CaNi4Sn2 (I4/mcm) by PBE → calculated gap between filled and empty bands at the mesh's k-points, which can be wider than the band gap (0 if under 0.1 eV) 0.00 eV
LiMn2O8V3 (C2/m) by r²SCAN → calculated gap between filled and empty bands at the mesh's k-points, which can be wider than the band gap (0 if under 0.1 eV) 0.21 eV